Simulation summary

We ran r2SCAN on Cs2Zn2O3 in C2/m and found that its formation energy per atom is -1.48 eV atom⁻¹.
When LiIr2Al in Fm-3m is calculated with r2SCAN, the formation energy per atom is -0.59 eV atom⁻¹.